Computed values

crystal; space group; functional; remark; ΔH_mix relative to Lu4N2O3 (C2/m) and Sc4N2O3 (C2/m) [meV/atom]
Lu3ScN2O3; Cm; hybrid DFT (HSE06); doubtful: it includes the strain energy of another functional's geometry; 5.710